DFT results

According to r2SCAN+D3(BJ)-ATM, Zn2ZrGe2 (Cmcm) has a cell volume per atom of 16.3 Å³ per atom.
At the CHGNet 0.3.0 (machine-learned potential) level, Ti2CrTe4 (C2/m) shows a cell volume per atom of 23.9 Å³ per atom.
According to PBEsol, Ga2RuCa (Pnma) has a cell volume per atom of 18.4 Å³ per atom.
According to r2SCAN, Cd4SeS2Te (Cm) has a cell volume per atom of 28.6 Å³ per atom.